Computed values

- Sr2NiAgAs2 (P-6m2): r²SCAN + spin-orbit coupling orbital magnetic moment of nickel with spins along c 0.029 μB, orbital moment per Ni atom (M ∥ a) 0.024 μB
- Hf4RhZn3 (P4/mmm): DFT (r2SCAN) color coordinate L* 79, CIELAB a* 0.00, b* 3, colour coordinate C* (CIELAB) 3
- Sr2Ca2Bi2Se (I4/mmm): r²SCAN+rVV10 density-of-states mass of conduction electrons 0.14 m_0, conduction-band effective DOS at 300 K 1.4e+18 per cm³, splitting between the lowest and second-lowest conduction bands 0.26 eV, m_h 0.40 m_0, effective hole mass for density of states calculations 0.80 m_0, N_v at 300 K 1.8e+19 per cm³
- La5MgAg4 (P4/mmm): DFT (r2SCAN) worst-axis ρ_0λ 20.6 ×10⁻¹⁶ Ω m², transport spin polarization -9 %